Calculated properties

r2SCAN run on LiErSe2 in R-3m, rhombohedral, (10-14) slab, LiErSe2-terminated, with LiErSe2 beneath (remark: 4f levels left out) finished: computed surface bandgap E_g = 2.04 eV
HSE06 on a learned potential's paths run on H-type La2Si2O7 in P-1, triclinic, La vacancy (V(La)) diffusion, ion charge: 3, path: the easiest finished: barrier height for migration = 2.76 eV